GGA-PBEsol run on Pt3Al in I4/mcm, (101) surface, 6.7 Å film finished: surface energy = 2.0 J/m²
PBE+D3(BJ) run on Janus PtSSe in P3m1, #156, I dopant on a S site, on 1 of 9 sublattice sites finished: density of states within about 0.4 eV of the Fermi level = 0.245 states/eV per atom
GGA-PBE run on monoclinic ordered Ge0.5Si0.5O2 in Pc, #7, (010) surface plane, 7.1 Å thin film (remark: doubtful: it includes the strain energy of another functional's geometry) finished: surface energy = 1.4 J/m²
DFT-LDA run on monoclinic Al2Ga2InAs5 in Cm, #8, Sn dopant on an As site (next to 3 Ga and 1 In), on 1 of 15 sublattice sites (remark: doubtful: it includes the strain energy of another functional's geometry) finished: substitution energy = 1.2 eV
GGA-PBE run on InTaO2S2 in Cmmm (remark: doubtful) finished: density of states within about 0.2 eV of the Fermi level = 0.169 states/eV per atom
GGA-PBE run on orthorhombic PdSr2O3 in Immm, #71, (001) surface plane, 19.1 Å thin film finished: ionization energy = 2.7 eV
GGA-PBEsol run on tetragonal sodium lanthanum titanate in P4/mmm, #123 finished: volume = 12 Å³ per atom
GGA-PBE run on tetragonal NiMnCoFe in P4mm, #99 finished: magnetic moment = 2.2 μB per atom; vs lab value: NiMnCoFe (fcc, Fm-3m): saturation moment per atom = 0.19 μB (as-cast, not at 0 K)